First-principles data

| compound | symmetry | system | functional | remark | result | experimental value |
|---|---|---|---|---|---|---|
| Sb2Se2Te | R-3m, rhombohedral | freestanding sheet, 1L | PBE0@PBE | - | conduction band minimum below the vacuum level 4.12 eV | - |
| AlBa2As | Amm2, orthorhombic | (010) face, 5.1 Å thick film | PBE | - | average DOS within approximately ±0.2 eV of the Fermi level 1.457 states/eV per atom | - |
| PdLi2O2 | Immm, orthorhombic | - | AM05 | doubtful: it includes the strain energy of another functional's geometry | formation energy per atom -1.38 eV per atom | - |
| Pb2TeS | R-3m | - | r2SCAN | - | cell volume per atom 30.5 Å³/atom | - |
| LiScTe2 | R3m | - | HSE06 | - | calculated direct band gap 2.688 eV | - |
| delta′-niobium mononitride | - | neutral vacant Nb site, 36-atom host supercell | optB86b-vdW | - | average DOS within approximately ±0.4 eV of the Fermi level 0.266 states/eV per atom | - |
| zinc-blende gallium(III) nitride | - | (110) face, 9.5 Å thick film | LDA | - | IP 6.16 eV | GaN (P63mc): ionisation energy = 7.5 eV (p-type; sum of electron affinity and band gap) |
| CsRbAgInCl6 | F-43m | - | r2SCAN | doubtful: it includes the strain energy of another functional's geometry | formation energy per atom -1.66 eV per atom | - |
| theta-aluminum oxide | - | - | PBEsol | - | formation energy per atom -3.06 eV per atom | Al2O3 (corundum (α), R-3c): formation enthalpy = -399.09 kcal/mol (298 K) |
| HfZrTi2N2 | Cmmm | (100) surface, 3.5 Å film | PBEsol | - | work function Φ 3.83 eV | - |
| PtW | Pmma, orthorhombic | (001) face, 10.0 Å thick film | r2SCAN | doubtful: it includes the strain energy of another functional's geometry | surface energy γ 2.39 J/m² | - |
| BiSbGa2Te6 | Pm | sheet, 2 layers | PBE+D3(BJ) | - | cleavage energy Ecl 0.36 J/m² | - |